Crystal  Case  Functional  Minimum N-Sn distance between adsorbate N and surface Sn [angstrom]  Largest change in d(N–N) from the free to the adsorbed molecule [angstrom]
N$_{2}$ on the clean rutile SnO$_{2}$(110) surface  coverage 0.78 per nm², intact  r²SCAN+rVV10  2.56  -0.001